DFT results

| formula | method | remark | jump rate per path over the step edge to the lower terrace at 25 °C [s⁻¹] | jump rate per path over the step edge to the lower terrace at 100 °C [s⁻¹] | jump rate per path over the step edge to the lower terrace at 250 °C [s⁻¹] | jump rate per path over the step edge to the lower terrace at 400 °C [s⁻¹] |
|---|---|---|---|---|---|---|
| single Ag atom adsorbed at a close-packed step of Al(100) | transition-state theory on PBEsol with r2SCAN+rVV10's prefactor | the same calculation in r2SCAN+rVV10 missed its lab check on barriers | 0.62 | 220 | 180000 | 7.3e+06 |
| single iron adatom at an A-type step, with its square microfacet, on Pd(111) | transition-state theory on RPBE with PBEsol's prefactor | the same calculation in r2SCAN+rVV10 missed its lab check on barriers; the adatom is metastable, as it's lower once it enters or rearranges the surface; the slab's magnetism may be an artefact | 51 | 7400 | 2.2e+06 | 5e+07 |